DFT results

Calculations on [Zn(OH)₂(H₂O)₃] (solvent: water) (TBP geometry, singlet) with B3LYP-D4/C-PCM with 12 explicit outer waters yield a mean bond length from Zn to hydroxide of 1.955 Å, a mean bond length from Zn to water of 2.208 Å, a mean number of hydrogen bonds donated to the outer waters of 6.5 and a mean number of hydrogen bonds accepted from the outer waters of 6.

With rev-vdW-DF2 with HSE06 band edges, we obtain for interstitial Al in 2H-MoS2 (space group P63/mmc) (with the pure elements as reservoirs) (remark: a lower state may be missing; not checked against measurements) a formation energy with Fermi level in mid gap of 1.11 eV and a most stable charge with Fermi level in mid gap of 1 e.

Calculations on the reaction CH2NH2* → CHNH2* + H* on Al-terminated Al3Ti(110) with RPBE//rev-vdW-DF2 yield an activation barrier from the adsorbed reactant of 1.29 eV.

With r2SCAN+rVV10, we obtain for monoclinic (P21/c) ZrO₂ where Al and Gd occupy 6.25% and 6.25% of the cation sites and compensating vacancies occupy 3.12% of the O sites (0 GPa, Zr₂₈Al₂Gd₂O₆₂ quasirandom supercell, single configuration) (remark: not checked against measurements) a mean optical permittivity of 4.71.

With CCSD(T)//ωB97X-D3(BJ), we obtain for the gas-phase DI channel e⁻ + SO₂Br → 2e⁻ + SO₂⁺ + Br (remark: not checked against measurements) a thermochemical threshold energy at 0 K of 12.20 eV.

With r²SCAN, we obtain for an In atom (with a share of the trapped electrons; neighbours O at 2.09, 2.13, 2.22 and 2.23 Å; nearest metal In at 2.72 Å; 3.64 Å from the defect) at interstitial H (charge -1; as a hydroxyl; nearest metals Ga at 2.4 Å, Zn at 2.6 Å, In at 2.8 Å, Zn at 3.3 Å and Zn at 3.4 Å) in low-density amorphous InGaZnO₄ (4.75 g/cm³) (remark: not checked against measurements; a learned potential made the glass; metals trap two of the electrons, and in HSE06 such forms are almost never as stable as charge +1; includes a lasting rearrangement of the glass; without the cell's charged background, about 0.2 eV higher per unit of positive charge; with the core hole its sign may differ) an initial-state In 1s binding-energy shift (relative to its element's mean in the defect-free film) of -0.26 eV and an initial-state In 1s binding-energy shift (relative to the same atom without the defect) of 0.56 eV.

Calculations on the ligand transfer O* + BBr3 → O-BBr2* + Br*, which hands Br to a top Mo atom (originally bonded to 6 O) on bare α-MoO3(010) (1.29 nm² cell) with HSE06-D3(BJ)//r2SCAN+rVV10 (remark: not checked against measurements; the slab may be too thin) yield a reaction energy (from the separated reactants to the product) of -0.14 eV.

Calculations on the reaction O-Ru(EtCp)* + H2O + H2O → O-Ru(OH)* + EtCpH + H2O (co-reactant's ligand exchange; following O-H* + Ru(EtCp)(dmpd) → O-Ru(EtCp)* + Hdmpd; the grafted Ru is bonded to one O and one OH of the surface; dmpd = 2,4-dimethylpentadienyl) on OH-terminated α-cristobalite SiO₂(101), 4.9 single SiOH/nm² (lateral cell area of 1.63 nm²) with rev-vdW-DF2//r2SCAN+rVV10 (remark: not checked against measurements; other bonds change too) yield a reaction energy (from the separated reactants to the separated products) of 2.85 eV.

Calculations on an O atom (bonded to 2 Ga and 1 Zn; 2.97 Å from the defect) at an O vacancy holding one H (charge -1; as H on metal; the missing O was bonded to 2 Ga and 1 Zn; nearest metals Ga at 1.8 Å, Zn at 1.9 Å, Ga at 2.7 Å, Ga at 3.1 Å and Ga at 3.4 Å) in amorphous In-Ga-Zn oxide (In:Ga:Zn = 1:1:4) with r²SCAN (remark: not checked against measurements; a learned potential made the glass; it may ionize in a larger cell; metals trap two of the electrons, and in HSE06 such forms are almost never as stable as charge +1; without the cell's charged background, about 0.2 eV higher per unit of positive charge; with the core hole its sign may differ) yield an initial-state O 1s binding-energy shift (relative to its element's mean in the defect-free film) of -0.19 eV and an initial-state O 1s binding-energy shift (relative to the same atom without the defect) of -0.14 eV.

With r2SCAN+rVV10, we obtain for hydroxyl-terminated anatase TiO₂(001) (4.7 μ1-OH nm⁻²) after HF adsorption at 4.7 nm⁻² (A = 1.28 nm² per surface cell) (remark: a rebuilt layer, which a real surface needn't reach) a number of broken back bonds in the cell of 1.

Calculations on cubic Laves phase Al2La (space group Fd-3m) (r2SCAN structure) with HSE06 yield a ballistic conductance per area (across the (001) plane) of 0.468 ×10¹⁵ S/m², a ballistic conductance per area (across the (110) plane) of 0.461 ×10¹⁵ S/m² and a ballistic conductance per area (across the (111) plane) of 0.469 ×10¹⁵ S/m².

Calculations on the gas-phase dissociative ionization e⁻ + V(O)Me2 → V(O)Me + CH3⁺ + 2 e⁻ with B2GP-PLYP-D3(BJ)//ωB97X-D3(BJ) (remark: not checked against measurements) yield a thermochemical threshold energy at 0 K of 12.41 eV.